DFT results

Calculations on AuS [C2/m] with HSE06+SOC yield a undoped Seebeck coefficient with scattering by density of states (600 K) of -394 μV/K and a undoped Seebeck coefficient with scattering by density of states (900 K) of -347 μV/K. Calculations on SrAgAs [P63/mmc] with r²SCAN+SOC (remark: The undoped crystal's own electrons and holes change the coefficient by 10 μV/K or more up to 10¹⁸ per cm³ at 300 K, up to 10¹⁹ at 600 K and up to 10¹⁹ at 900 K, and the second set's often at heavier doping and lower temperature too. Those values, of which some even have their sign reversed, hang on the gap, and on giving electrons and holes the same relaxation time. r2SCAN usually makes a gap too narrow. HSE06 gives these bands a gap of 0.32 eV) yield a undoped Seebeck coefficient with scattering by density of states (300 K) of -155 μV/K, a undoped Seebeck coefficient with scattering by density of states (600 K) of -95 μV/K and a undoped Seebeck coefficient with scattering by density of states (900 K) of -76 μV/K. Calculations on chalcopyrite copper gallium diselenide [I-42d] with HSE06+SOC yield a undoped Seebeck coefficient with scattering by density of states (900 K) of -723 μV/K. With HSE06+SOC, we obtain for alpha-NaFeO2-type KBiSe2 a undoped Seebeck coefficient with scattering by density of states (900 K) of -591 μV/K. With HSE06+SOC, we obtain for 1T-titanium disulfide [P-3m1] a undoped Seebeck coefficient with scattering by density of states (300 K) of 881 μV/K, a undoped Seebeck coefficient with scattering by density of states (600 K) of 434 μV/K and a undoped Seebeck coefficient with scattering by density of states (900 K) of 287 μV/K. Calculations on BaCuP [P63/mmc] with r²SCAN+SOC (remark: The undoped crystal's own electrons and holes change the coefficient by 10 μV/K or more up to 10²⁰ per cm³ at 300 K, up to 10²¹ at 600 K and up to 10²¹ at 900 K, and the second set's often at heavier doping and lower temperature too. Those values, of which some even have their sign reversed, hang on the overlap, and on giving electrons and holes the same relaxation time. r2SCAN can close a real gap. HSE06 gives these bands no gap) yield a undoped Seebeck coefficient with scattering by density of states (300 K) of 2 μV/K, a undoped Seebeck coefficient with scattering by density of states (600 K) of 3 μV/K and a undoped Seebeck coefficient with scattering by density of states (900 K) of 4 μV/K. With HSE06+SOC, we obtain for Y2MgGe2 [P4/mbm] a undoped Seebeck coefficient with scattering by density of states (300 K) of 5 μV/K, a undoped Seebeck coefficient with scattering by density of states (600 K) of 7 μV/K and a undoped Seebeck coefficient with scattering by density of states (900 K) of 7 μV/K. Calculations on NdPt3B [P4mm] with r²SCAN+SOC (remark: The undoped crystal's own electrons and holes change the coefficient by 10 μV/K or more up to 10²¹ per cm³ at 300 K, up to 10²¹ at 600 K and up to 10²¹ at 900 K, and the second set's often at heavier doping and lower temperature too. Those values, of which some even have their sign reversed, hang on the overlap, and on giving electrons and holes the same relaxation time. r2SCAN can close a real gap. In the DFT code and without spin-orbit coupling, HSE06 gives these bands no gap) yield a undoped Seebeck coefficient with scattering by density of states (300 K) of 3 μV/K, a undoped Seebeck coefficient with scattering by density of states (600 K) of 8 μV/K and a undoped Seebeck coefficient with scattering by density of states (900 K) of 10 μV/K.